- monoclinic SnSi4O9 (C2, no. 5): r2SCAN meta-GGA (remark: doubtful) electron band mass 1.44 m_e